monoclinic AgGaO(SeO$_{4}$) (No. 15) by DFT-r2SCAN => mean Bader basin volume (Ag) 17.4 Å³, mean Bader basin volume (Ga) 7.6 Å³, mean Bader basin volume (Se) 8.0 Å³, mean Bader basin volume (O) 13.1 Å³
tetragonal La$_{2}$TaRh$_{3}$As$_{4}$ (No. 115) by DFT-r2SCAN => mean Bader basin volume (La) 21.1 Å³, mean Bader basin volume (Ta) 17.1 Å³, mean Bader basin volume (Rh) 19.1 Å³, mean Bader basin volume (As) 19.0 Å³
TlSb2Cl7 (P-1) by r²SCAN+rVV10 => mean Bader basin volume (Tl) 30.9 Å³, mean Bader basin volume (Sb) 20.5 Å³, mean Bader basin volume (Cl) 30.7 Å³
DyZn12 (I4/mmm) by DFT-r2SCAN => mean Bader basin volume (Dy) 17.3 Å³, mean Bader basin volume (Zn) 14.9 Å³